[r2SCAN+D3(BJ)-ATM] Na3FrI4 (No. 65): m_e* = 0.32 m_e
[LAK] AuScO2 (No. 194), (0001) in-plane biaxial strain of -0.5%: m_e* = 0.64 m_e
[v2-sregTM] TiCu2Au2S4 (No. 121): m_e* = 0.50 m_e
[r2SCAN meta-GGA] MgScNS (P4/mmm): m_e* = 0.38 m_e
[SCAN+rVV10] Pb2BaBr5Cl (No. 8): m_e* = 0.78 m_e
[DFT-LDA] Cs2Ge2O3 (No. 166): m_e* = 0.31 m_e
[mBJ] LiNa7O4 (No. 215): m_e* = 0.56 m_e
[r2SCAN meta-GGA] InKSe2 (No. 119): m_e* = 0.20 m_e
[r2SCAN meta-GGA] ZnCd2Be2Te5 (No. 160): m_e* = 0.14 m_e
[rSCAN] PbCd2S2Te (No. 156): m_e* = 0.30 m_e
[AK13] CuYSe2 (No. 12) (remark: doubtful): m_e* = 1.16 m_e
[DFT (PBEsol)] Na2SeS (No. 186): m_e* = 0.34 m_e
[r2SCAN meta-GGA] MgLiNaS2 (No. 156): m_e* = 0.30 m_e
[MS-PBEl] InCaAsO (No. 186): m_e* = 0.13 m_e
[r2SCAN meta-GGA] Al6P5As (P3m1): m_e* = 0.32 m_e
[DFT (PBEsol)] HfSnO3 (No. 160): m_e* = 0.38 m_e
[DFT (PBEsol)] Zn3MgSe3Te (No. 160): m_e* = 0.11 m_e
[r2SCAN meta-GGA] KRb3Tl4S4 (P3m1): m_e* = 0.32 m_e
[r2SCAN meta-GGA] Pb3HgS4 (No. 215) (remark: doubtful: the gap is so narrow that the bands may be inverted): m_e* = 0.25 m_e
[PBEsol+U] TbSBr (P4/nmm): m_e* = 0.40 m_e
[HLE17] SbGaTe3 (No. 11): m_e* = 0.15 m_e
[r2SCAN meta-GGA] Ba4Se2BrCl3 (No. 8) (remark: doubtful): m_e* = 0.62 m_e
[DFT (PBEsol)] Ba2SeH2 (No. 139): m_e* = 0.45 m_e
[HSE06 hybrid DFT] silver metaborate (AgBO2) (No. 12): m_e* = 0.69 m_e
[r2SCAN+rVV10] Sc2S2BrI (Pmm2) (remark: doubtful): m_e* = 1.82 m_e
[DFT (PBEsol)] Rb2NaTeF (No. 123): m_e* = 0.25 m_e
[DFT (PBEsol)] Rb2CdO2 (I4/mmm): m_e* = 0.64 m_e
[DFT (PBEsol)] IrSbP (P21/c): m_e* = 0.49 m_e
[BEEF-vdW] Pb2NaKBr6 (No. 146) (remark: doubtful): m_e* = 0.74 m_e
[HSE06 hybrid DFT] VTlF6 (No. 166): m_e* = 3.33 m_e
[DFT-LDA] Sn3P4 (No. 215): m_e* = 0.28 m_e
[r2SCAN meta-GGA] AlIn4N5 (No. 119): m_e* = 0.06 m_e